K2CuAuCl6 (P-1) was studied in HSEsol, where its ΔHf equals -1.16 eV per atom.

K2LiDyBr6 (R3) was studied in r²SCAN+rVV10, where its ΔHf equals -1.97 eV per atom.